DFT results

Compound & Case & Functional & Workfunction [eV] \\
\hline
TiSi$_2$ (titanium disilicide) & (001)-oriented film, about 7 Å thick & PBE & 4.4 \\